Calculated properties

r²SCAN+rVV10 run on substrate-free cubic CeO2 film (Fm-3m fluorite phase, (100) orientation, 6 cation layers), -2% in-plane biaxial strain, unpassivated (remark: not checked against measurements) finished: normal stress along the film's 5.32 Å in-plane cell edge for bulk material under identical strain (compression negative) = -8.69 GPa, in-plane normal stress of the equally strained bulk transverse to the 5.32 Å lattice vector (positive in tension) = -8.69 GPa, magnitude of σxy in the identically strained bulk (x along the 5.32 Å cell edge, y in-plane) = 0.00 GPa, surface stress along the 5.32 Å cell edge (tensile positive) = 2.28 N/m, in-plane surface stress normal to the 5.32 Å lattice vector (positive = tensile) = 2.28 N/m, abs. shear surface stress (along the 5.32 Å cell axis) = 3.82 N/m